DFT results

We ran PBEsol on Sc2AlN (space group P63/mmc) and found that its formation energy is -1.22 eV per atom.

When Ag1 Al1 Cu2 (space group Pmmn) is calculated with MACE-MPA-0 (machine-learned potential), the formation energy is -0.09 eV per atom.

When Cu2 Ga1 Ni3 (space group Cmmm) is calculated with BEEF-vdW (remark: doubtful: it includes the strain energy of another functional's geometry), the formation energy is -0.14 eV per atom.

We ran HSE06 on C1 Ga4 N3 Ti8 (space group P-3m1) (remark: doubtful: it includes the strain energy of another functional's geometry) and found that its formation energy is -1.21 eV per atom.

When IrPdGe2 (space group Pmn21) is calculated with r2SCAN+SOC, the formation energy is -0.40 eV per atom.

When Hg1 Mg2 S3 Sn1 Te1 (space group Imm2) is calculated with r²SCAN, the formation energy is -0.79 eV per atom.

When As1 Ba2 P3 Sb2 (space group P1) is calculated with PBEsol, the formation energy is -0.61 eV per atom.

When MgMn4ZnSe6 (space group Amm2) is calculated with r²SCAN, the formation energy is -0.91 eV per atom.

When Cu1 Ru1 Sr2 Zn6 (space group C2/m) is calculated with r²SCAN, the formation energy is -0.18 eV per atom.

We ran PBEsol on μ-phase Ta₇Fe₆ and found that its formation energy is -0.22 eV per atom.

We ran r²SCAN on ScInN2 (space group Pmc21) and found that its formation energy is -1.02 eV per atom.

We ran SCAN+rVV10 on Mg2 Pb8 S5 Se4 Te1 (space group Amm2) (remark: doubtful: it includes the strain energy of another functional's geometry) and found that its formation energy is -0.68 eV per atom.

When Mg2MnPd3 (space group P-3m1) is calculated with HSE06 (remark: not the ground state; doubtful: it includes the strain energy of another functional's geometry), the formation energy is -0.79 eV per atom.

When B1 Ga5 N6 (space group P-62m) is calculated with rev-vdW-DF2, the formation energy is -0.30 eV per atom.

In experiments on SrCO3 (strontianite, Pnma), the formation enthalpy is -1218 kJ/mol (298 K). We ran LDA on strontium carbonate (SrCO₃) (space group Ama2) (remark: doubtful: it includes the strain energy of another functional's geometry) and found that its formation energy is -2.51 eV per atom.

When Fe2 Ge2 Th1 (space group I4/mmm) is calculated with r²SCAN, the formation energy is -0.30 eV per atom.

When FrAuSe (space group Cmcm) is calculated with r2SCAN+D4, the formation energy is -0.83 eV per atom.

When strontium digermanide (SrGe₂) (space group Pnma) is calculated with r2SCAN+D3(BJ)-ATM+SOC, the formation energy is -0.57 eV per atom.

We ran r2SCAN+D3(BJ)+SOC on a 2D sheet of Bi3 In1 Sb2 Te9 (space group Cm) (1 monolayer) (remark: doubtful: it includes the strain energy of another functional's geometry) and found that its formation energy is -0.13 eV per atom.

We ran r2SCAN+SOC on Cd4 Te5 Zn1 (space group Cm) (remark: doubtful: it includes the strain energy of another functional's geometry) and found that its formation energy is -0.55 eV per atom.

We ran PET-MAD-S 1.6 (machine-learned potential) on Mg6Sb2N (space group Fm-3m) and found that its formation energy is -0.49 eV per atom.

When Ac1 H1 O2 (space group P2₁/m) is calculated with HSE06, the formation energy is -2.63 eV per atom.

When Sc6InGaAl4N12 (space group Cm) is calculated with WC (remark: doubtful: it includes the strain energy of another functional's geometry), the formation energy is -1.56 eV per atom.

We ran HSE06 on C1 Ga1 Nb1 Ti1 (space group P-6m2) and found that its formation energy is -0.83 eV per atom.

When Ca1 S5 Sn2 (space group P-1) is calculated with PBEsol, the formation energy is -0.80 eV per atom.

We ran SevenNet-0 (machine-learned potential) on Co4 Ni1 (space group Immm) and found that its formation energy is 0.01 eV per atom.

When Ni2Cu3In5 (space group Cm) is calculated with PBEsol, the formation energy is -0.09 eV per atom.

When C1 Hf2 Zn1 (space group Cmcm) is calculated with vdW-DF3-opt1 (remark: doubtful: it includes the strain energy of another functional's geometry), the formation energy is -0.68 eV per atom.

We ran MACE-MPA-0 (machine-learned potential) on Co2 Ni2 Ta7 Zr1 (space group Cmm2) and found that its formation energy is -0.23 eV per atom.

When Cl1 F1 Rb1 (space group I4/mmm) is calculated with HSE06, the formation energy is -1.86 eV per atom.

We ran HSE06 on Y2Si2O7 (space group P43212) and found that its formation energy is -3.37 eV per atom.

When Zn4SiGe3O12 (space group Cm) is calculated with r²SCAN, the formation energy is -1.92 eV per atom.